Calculated properties

## As4 Ga1 In5 Sb2 [#156]
r2SCAN results
a: 4.374 Å
c-axis lattice parameter: 21.53 Å

## S4 Se2 Sn2 V1 [#12]
rev-vdW-DF2 results
formation energy from the elements: -0.53 eV per atom

## TaNbSi, (110) film, about 9 Å thick ({112} on the underlying tetragonal axes)
PBEsol results
density of states N(E) averaged over approximately E$_F$ ± 0.2 eV: 0.758 states/eV per atom

## C3 Ga1 Hf4 [#194], Si atom occupying a C lattice site (SiC) (site 2 of 2), 1 of 18 replaced
SOGGA results
density of states N(E) averaged over approximately E$_F$ ± 0.4 eV: 0.221 states/eV per atom

## (11$\bar{2}$0)-oriented Cu1 Ge2 La2 Pd1 surface [#187], thickness t = 6.4 Å
HSE06 results
workfunction: 3.62 eV

## Pb1 S4 Sn2 Zn1 [#8], neutral vacant Sn site (VSn) (3-fold site), 32-atom simulation cell
r2SCAN results
remark: doubtful
computed width of the largest electronic gap close to E$_F$: 0.668 eV

## Hf1 N4 U3 [#221]
MACE-MPA-0 (machine-learned potential) results
shear sound speed (polycrystalline): 2.481 km/s
Debye temperature derived from elastic moduli: 345.6 K

## La6GeTe3S2 [C2/m], Se substituting for Te (site 2 of 2), 1 in 9
HSE06 results
substitution energy: -0.60 eV

## (110)-oriented In2 Mg1 Sc3 surface [#123], thickness t = 5.0 Å
r²SCAN+rVV10 results
density of states N(E) averaged over approximately E$_F$ ± 0.2 eV: 1.066 states/eV per atom

## AuAg3In [R3m], (11-20) surface, 8.9 Å film
LDA results
density of states N(E) averaged over approximately E$_F$ ± 0.2 eV: 0.389 states/eV per atom

## Ir2 Pd1 Sn4 [#166], Pb atom occupying a Sn lattice site (PbSn) (6-fold site), 1 of 16 replaced
PBEsol results
density of states N(E) averaged over approximately E$_F$ ± 0.4 eV: 0.428 states/eV per atom

## Bi2 S1 Sb2 Te5 [#8], Se atom occupying a Te lattice site (SeTe) (site 5 of 5), 1 of 15 replaced
PET-OMat-S (machine-learned potential) results
remark: doubtful: it includes the strain energy of another functional's geometry
substitution energy: -0.10 eV

## Al4 Co2 Ni1 Ru1 [#123], neutral vacant Ru site (VRu), 32-atom simulation cell
PBEsol results
density of states N(E) averaged over approximately E$_F$ ± 0.4 eV: 0.533 states/eV per atom

## Ag2 Hg1 S2 Se2 Sn1 [#1]
PET-OMAD-S (machine-learned potential) results
atomic volume: 25.5 Å³/atom

## Ag2 La3 Zn1 [#123]
r2SCAN results
atomic volume: 27.3 Å³/atom

## Au2 In1 Sn1, (11$\bar{2}$0)-oriented slab, ca. 8 Å thick, in the ordered crystal's own setting, outermost In sites occupied by Bi
HSE06 results
workfunction: 4.14 eV

## Ag4 Au4 Ga1 Sn1 [#5]
PET-MAD-S 1.6 (machine-learned potential) results
bulk modulus B$_0$: 90 GPa

## Fe6 Pd1 Pt1 [#123]
PBEsol results
magnetic moment per atom: 2.07 μ_B/atom

## Al3 As2 B3 P4 [#8], neutral vacant As site (VAs) (4-fold site), 48-site supercell, all Δμ = 0 relative to the elemental phases
r2SCAN results
energy of formation: 1.35 eV

## La1 O8 Sc1 V2 [#119]
HSE06 results
crystal density: 4.264 g/cm³
average nearest-neighbour interatomic distance: 1.806 Å
a: 7.162 Å
c-axis lattice parameter: 6.283 Å
mean La–neighbor distance (8 nearest neighbors): 2.445 Å
mean Sc–neighbor distance (8 nearest neighbors): 2.316 Å

## Cu1 Mg1 Y1 [#57], Al atom occupying a Mg lattice site (AlMg), 1 of 8 replaced
optB88-vdW results
remark: doubtful: it includes the strain energy of another functional's geometry
substitution energy: -0.67 eV

## Pd1 Pt2 Se3 Te3 [#157]
MN15-L results
computed band gap E$_g$: 0.00 eV

## Mo3 Nb1 S7 Se1 [#8], neutral vacant S site (VS) (site 2 of 7), 24-atom simulation cell
GFN1-xTB (tight binding) results
density of states N(E) averaged over approximately E$_F$ ± 0.4 eV: 0.468 states/eV per atom

## Ag2 Al8 Cu3 [#65]
SCAN+rVV10 results
density of states N(E) averaged over approximately E$_F$ ± 0.4 eV: 0.253 states/eV per atom